Computed values

ordered Ge0.5Si0.5O2 (Cmmm) (ε_biax = +2.4% in the (001) plane) was studied in GLLB-SC, where its theoretical Eg equals 5.07 eV.